DFT results

According to r²SCAN with spin–orbit coupling, Zr2P2O12Se (Cc) has a spin splitting ΔE_VB of 0.00 meV and a conduction-band spin splitting of 0.00 meV.